DFT results

Compound  Symmetry  Case  Theory  Remark  Result
Mg5Ta3N8  R-3m  -  DFT-r2SCAN  -  density of states at the Fermi level with spin-orbit coupling 0.16 per eV per atom; cohesive energy including spin-orbit coupling 5.63 eV atom⁻¹
orthorhombic Pd1 Rh1 Sr6  Amm2, No. 38  -  r2SCAN+rVV10  -  heat of formation -0.24 eV atom⁻¹
double perovskite Sr<sub>2</sub>AlSbO<sub>6</sub>  -  -  DFT-r2SCAN  -  heat of formation -2.79 eV atom⁻¹
monoclinic O8 Pb2 Te1 U1  P2<sub>1</sub>/c, No. 14  (010) slab, O termination above Pb  DFT-r2SCAN  -  outward relaxation of surface O atoms relative to the slab center -0.36 Å
monoclinic Ga1 I4 Tl1  P2<sub>1</sub>/c, No. 14  (010) slab, I (out of GaI) termination above I, I, Ga (out of GaI), I, Tl, Tl, I, GaI, I, I, I, I, GaI and I, from the bulk band edges  r2SCAN+rVV10  -  E<sub>vac</sub> − E<sub>CBM</sub> 3.72 eV
monoclinic ZrO<sub>2</sub>  -  Se<sub>O</sub>, 4e site at (0.43, 0.17, 0.66), most favorable growth conditions for the defect  r2SCAN with HSE06 band edges  further charges may be stable  formation energy in the +4 charge state with the Fermi level at the valence band maximum -4.75 eV; formation energy in the +3 charge state with the Fermi level at the valence band maximum -2.87 eV; formation energy in the +2 charge state with the Fermi level at the valence band maximum -1.47 eV; formation energy in the +1 charge state with the Fermi level at the valence band maximum 1.05 eV; formation energy in the 0 charge state with the Fermi level at the valence band maximum 3.06 eV; formation energy in the -1 charge state with the Fermi level at the valence band maximum 8.42 eV
bixbyite Y<sub>2</sub>O<sub>3</sub>  -  Zr<sub>Y</sub>–F<sub>O</sub>  DFT-HSE06  another spin is within 0.1 eV  total spin moment for q = -2 0 Bohr magnetons
zinc-blende Si<sub>0.5</sub>Ge<sub>0.5</sub>  -  P<sub>Ge</sub>–P<sub>Ge</sub>, long-range-ordered alloy  DFT-HSE06  P_Ge–P_Ge can rearrange into a lower defect; shallow levels aren't counted  upper limit of the stable charge-state range 2 e
rhombohedral Cd1 Hg1 Se1 Te1  R3m, No. 160  In<sub>Cd</sub>  r2SCAN+rVV10 with HSE06 band edges  -  trap level E<sub>t</sub> − E<sub>v</sub> (+1/0) 0.40 eV; donor ionization energy (+1/0) 0.00 eV
monoclinic Ni1 O11 P4  P2<sub>1</sub>/c, No. 14  neutral Vac<sub>Ni</sub>, Ni-rich regime  r2SCAN+U  -  change in net magnetisation 0.0 Bohr magnetons
ilmenite-type MgGeO<sub>3</sub>  -  Cl<sub>O</sub>  r2SCAN with HSE06 band edges  further charges may be stable  unpaired electron count at charge +1 0.00; unpaired electron count at charge 0 1
Bi3IrO7  Cmcm  -  DFT-r2SCAN  -  magnetic moment per atom 0.07 μ_B/atom